Computed values

Q: What does HSE06 give for α-ThSi2-type LaSi2 in I41/amd?
A: The electronic DOS in a window of about ±0.2 eV centered on the Fermi energy is 0.333 states/eV per atom.

Q: What does r²SCAN give for Ni₂Cu₄Al in R3m (ε_biax = -1.6% in the (0001) plane)?
A: The electronic DOS in a window of about ±0.2 eV centered on the Fermi energy is 0.580 states/eV per atom and the largest atomic spin magnetic moment is 0.457 μ_B.